Calculated properties

Q: What does r²SCAN+U give for Sr2SnVO6 (space group P21/c)?
A: The occupation n_2p per O atom is 5.1 and the centre of gravity of the occupied O 2p states with respect to the top of the valence band is -3.28 eV.

Task: estimate the DFT-r2SCAN result for LaCoAl2 (space group Cmcm).
Answer: occupation n_5d per La atom 2.4, lanthanum 5d band centre (filled states only, Fermi level at zero) -2.58 eV, occupation n_4f per La atom 0.2, lanthanum 4f band centre (filled states only, Fermi level at zero) -1.58 eV, occupation n_3d per Co atom 8.0 and cobalt 3d band centre (filled states only, Fermi level at zero) -1.74 eV

Q: What does DFT-r2SCAN give for Lu3Mn3Ga2Si (space group P-62m)?
A: The occupation n_4s per Ga atom is 1.1, the gallium 4s band centre (filled states only, Fermi level at zero) is -6.58 eV, the occupation n_4p per Ga atom is 2.7, the gallium 4p band centre (filled states only, Fermi level at zero) is -1.96 eV, the occupation n_3p per Si atom is 3.4 and the silicon 3p band centre (filled states only, Fermi level at zero) is -3.16 eV.

Q: What does DFT-r2SCAN give for ZrRuGe2 (space group Pbam)?
A: The occupation n_4p per Ge atom is 2.7 and the germanium 4p band centre (filled states only, Fermi level at zero) is -3.81 eV.

Task: estimate the r²SCAN+rVV10 result for C4H5F2NO2 (space group P21/c).
Answer: occupation n_2p per C atom 2.2, centre of gravity of the occupied C 2p states with respect to the top of the valence band -5.59 eV, occupation n_1s per H atom 0.6, centre of gravity of the occupied H 1s states with respect to the top of the valence band -5.19 eV, occupation n_2p per O atom 4.5 and centre of gravity of the occupied O 2p states with respect to the top of the valence band -3.09 eV

Task: estimate the DFT-r2SCAN result for Ca5Au2Sb (space group I4/mcm).
Answer: occupation n_5d per Au atom 9.8, gold 5d band centre (filled states only, Fermi level at zero) -4.98 eV, occupation n_5s per Sb atom 1.8, antimony 5s band centre (filled states only, Fermi level at zero) -9.56 eV, occupation n_5p per Sb atom 4.9 and antimony 5p band centre (filled states only, Fermi level at zero) -2.74 eV

Q: What does DFT-r2SCAN give for Mg2ZrS4 (space group Cmcm)?
A: The occupation n_4d per Zr atom is 2.5, the occupation n_3p per S atom is 5.1 and the centre of gravity of the occupied S 3p states with respect to the top of the valence band is -2.79 eV.

Q: What does DFT-r2SCAN give for Rb4LiCu3F12 (space group I4/mmm)?
A: The occupation n_4p per Rb atom is 6.0, the centre of gravity of the occupied Rb 4p states with respect to the top of the valence band is -8.29 eV, the occupation n_3d per Cu atom is 9.0, the centre of gravity of the occupied Cu 3d states with respect to the top of the valence band is -2.82 eV, the occupation n_2p per F atom is 5.7 and the centre of gravity of the occupied F 2p states with respect to the top of the valence band is -3.30 eV.

Q: What does r²SCAN+rVV10 give for Na2PaPuSe4 (space group P2/m)?
A: The occupation n_6d per Pa atom is 2.4, the occupation n_5f per Pa atom is 1.9, the protactinium 5f band centre (filled states only, Fermi level at zero) is -1.07 eV, the occupation n_6d per Pu atom is 2.0, the occupation n_5f per Pu atom is 5.5 and the plutonium 5f band centre (filled states only, Fermi level at zero) is -0.97 eV.

Q: What does DFT-r2SCAN give for HfTi3Sb2As2 (space group P3m1)?
A: The occupation n_5p per Sb atom is 3.7, the antimony 5p band centre (filled states only, Fermi level at zero) is -3.13 eV, the occupation n_4s per As atom is 1.5, the arsenic 4s band centre (filled states only, Fermi level at zero) is -12.03 eV, the occupation n_4p per As atom is 3.8 and the arsenic 4p band centre (filled states only, Fermi level at zero) is -4.06 eV.

Q: What does DFT-r2SCAN give for La2AuAl3 (space group P63/mmc)?
A: The occupation n_3p per Al atom is 2.1 and the aluminum 3p band centre (filled states only, Fermi level at zero) is -2.72 eV.

Q: What does r²SCAN+rVV10 give for C36H30Cl6Te3 (space group R-3)?
A: The occupation n_2p per C atom is 3.1, the occupation n_1s per H atom is 0.7, the centre of gravity of the occupied H 1s states with respect to the top of the valence band is -5.37 eV, the occupation n_5s per Te atom is 1.8, the centre of gravity of the occupied Te 5s states with respect to the top of the valence band is -10.51 eV and the occupation n_5p per Te atom is 3.0.

Task: estimate the r²SCAN+rVV10 result for CsAg2P2Se6 (space group P-1).
Answer: occupation n_5p per Cs atom 6.0, cesium 5p band centre (filled states only, Fermi level at zero) -8.16 eV, occupation n_4d per Ag atom 9.8, silver 4d band centre (filled states only, Fermi level at zero) -3.81 eV, occupation n_3p per P atom 3.0 and occupation n_4p per Se atom 4.5

Task: estimate the DFT-r2SCAN result for Cs2YCd3F12 (space group R-3m).
Answer: occupation n_5p per Cs atom 6.0, cesium 5p band centre (filled states only, Fermi level at zero) -5.50 eV, occupation n_4d per Y atom 1.0, yttrium 4d band centre (filled states only, Fermi level at zero) -2.20 eV, occupation n_4d per Cd atom 9.8 and cadmium 4d band centre (filled states only, Fermi level at zero) -5.06 eV

Task: estimate the DFT-r2SCAN result for NbRuRhAu (space group Pmmm).
Answer: occupation n_5d per Au atom 9.4 and gold 5d band centre (filled states only, Fermi level at zero) -5.63 eV

Task: estimate the DFT-r2SCAN result for TbCo9Si2 (space group I41/amd).
Answer: occupation n_5d per Tb atom 2.3, terbium 5d band centre (filled states only, Fermi level at zero) -2.78 eV, occupation n_3d per Co atom 7.8, cobalt 3d band centre (filled states only, Fermi level at zero) -2.56 eV, occupation n_3p per Si atom 3.2 and silicon 3p band centre (filled states only, Fermi level at zero) -4.78 eV

Q: What does DFT-r2SCAN give for Ga3Ge (space group I4/mmm)?
A: The occupation n_4p per Ge atom is 2.4 and the germanium 4p band centre (filled states only, Fermi level at zero) is -3.69 eV.

Q: What does r²SCAN+rVV10 give for Pb(IO3)2 (space group Pbcn)?
A: The occupation n_6s per Pb atom is 1.9, the centre of gravity of the occupied Pb 6s states with respect to the top of the valence band is -4.96 eV, the occupation n_6p per Pb atom is 0.9, the centre of gravity of the occupied Pb 6p states with respect to the top of the valence band is -3.28 eV, the occupation n_5p per I atom is 2.2 and the centre of gravity of the occupied I 5p states with respect to the top of the valence band is -5.18 eV.

Q: What does DFT-r2SCAN give for La2PdCu6Al3 (space group P2/m)?
A: The occupation n_5d per La atom is 2.4, the lanthanum 5d band centre (filled states only, Fermi level at zero) is -2.43 eV, the occupation n_4f per La atom is 0.2, the lanthanum 4f band centre (filled states only, Fermi level at zero) is -2.12 eV, the occupation n_4d per Pd atom is 9.4 and the palladium 4d band centre (filled states only, Fermi level at zero) is -3.25 eV.

Q: What does DFT-r2SCAN give for NiSnP (space group P21/c)?
A: The occupation n_3p per P atom is 3.7 and the phosphorus 3p band centre (filled states only, Fermi level at zero) is -3.88 eV.

Task: estimate the DFT-r2SCAN result for Ir3Sn2Ge2 (space group C2/m).
Answer: occupation n_4s per Ge atom 1.5, germanium 4s band centre (filled states only, Fermi level at zero) -8.69 eV, occupation n_4p per Ge atom 2.6 and germanium 4p band centre (filled states only, Fermi level at zero) -3.67 eV

Task: estimate the r²SCAN+U result for ZnTi2(PO4)3 (space group R-3c).
Answer: occupation n_2p per O atom 5.0 and centre of gravity of the occupied O 2p states with respect to the top of the valence band -5.72 eV

Task: estimate the DFT-r2SCAN result for YAu2Sn2 (space group P21/m).
Answer: occupation n_5p per Sn atom 2.8 and tin 5p band centre (filled states only, Fermi level at zero) -3.02 eV

Q: What does DFT-r2SCAN give for Zr3Ag2In4 (space group C2/m)?
A: The occupation n_4d per Zr atom is 3.1, the zirconium 4d band centre (filled states only, Fermi level at zero) is -1.67 eV, the occupation n_4d per Ag atom is 9.7, the silver 4d band centre (filled states only, Fermi level at zero) is -5.34 eV, the occupation n_5s per In atom is 1.1 and the indium 5s band centre (filled states only, Fermi level at zero) is -6.30 eV.

Task: estimate the DFT-r2SCAN result for NiRhSi (space group Pnma).
Answer: occupation n_3d per Ni atom 8.9, nickel 3d band centre (filled states only, Fermi level at zero) -2.15 eV, occupation n_4d per Rh atom 8.4, rhodium 4d band centre (filled states only, Fermi level at zero) -2.88 eV, occupation n_3p per Si atom 2.8 and silicon 3p band centre (filled states only, Fermi level at zero) -4.67 eV

Task: estimate the DFT-r2SCAN result for Zr2GeN (space group P63/mmc).
Answer: occupation n_2p per N atom 4.0 and nitrogen 2p band centre (filled states only, Fermi level at zero) -5.50 eV

Task: estimate the r²SCAN+rVV10 result for Ba2OIF (space group Cmme).
Answer: occupation n_2p per F atom 5.8 and centre of gravity of the occupied F 2p states with respect to the top of the valence band -3.63 eV

Task: estimate the DFT-r2SCAN result for Sr2BeUS5 (space group Cmc21).
Answer: occupation n_6d per U atom 2.4, occupation n_5f per U atom 2.9, centre of gravity of the occupied U 5f states with respect to the top of the valence band -1.25 eV, occupation n_3p per S atom 4.8 and centre of gravity of the occupied S 3p states with respect to the top of the valence band -3.21 eV

Task: estimate the r²SCAN+U+rVV10 result for Rb2NaVBr6 (space group Fm-3m).
Answer: occupation n_4p per Rb atom 6.0, centre of gravity of the occupied Rb 4p states with respect to the top of the valence band -9.63 eV, occupation n_3d per V atom 3.4, centre of gravity of the occupied V 3d states with respect to the top of the valence band -1.73 eV, occupation n_4p per Br atom 5.6 and centre of gravity of the occupied Br 4p states with respect to the top of the valence band -1.69 eV

Q: What does DFT-r2SCAN give for YIr2Al2 (space group P4/nmm)?
A: The occupation n_4d per Y atom is 1.8, the yttrium 4d band centre (filled states only, Fermi level at zero) is -2.95 eV, the occupation n_5d per Ir atom is 8.2, the iridium 5d band centre (filled states only, Fermi level at zero) is -2.89 eV, the occupation n_3p per Al atom is 2.1 and the aluminum 3p band centre (filled states only, Fermi level at zero) is -3.61 eV.

Task: estimate the r²SCAN+rVV10 result for C32H36N2 (space group P-1).
Answer: occupation n_2p per C atom 2.9, centre of gravity of the occupied C 2p states with respect to the top of the valence band -5.62 eV, occupation n_1s per H atom 0.7, centre of gravity of the occupied H 1s states with respect to the top of the valence band -6.23 eV, occupation n_2p per N atom 3.4 and centre of gravity of the occupied N 2p states with respect to the top of the valence band -4.78 eV

Q: What does r²SCAN+rVV10 give for Na3USn2Se6 (space group C2/m)?
A: The occupation n_4p per Se atom is 4.6 and the centre of gravity of the occupied Se 4p states with respect to the top of the valence band is -2.49 eV.